| formula | space group | method | mean Bi-site bond distance (CN = 5) [Å] |
|---|---|---|---|
| Bi5SbAs6 | Cm | GGA-PBE | 3.191 |